{"compound": "monolayer of Al₂SeTe₂ adopting the α-In₂Se₃ structure, layer sequence Te–Al–Se–Al–Te from top to bottom", "system": "single-domain polarization reversal in a frozen cell, starting from fourfold metal below, sixfold above, reaction coordinate s = path length in all-atom coordinates", "method": "r2SCAN+rVV10", "remark": "not checked against measurements", "electrostatic potential step ΔV at path length s = 2.04 Å (upper minus lower vacuum) [V]": -0.19, "electrostatic potential step ΔV at path length s = 2.29 Å (upper minus lower vacuum) [V]": 0.00}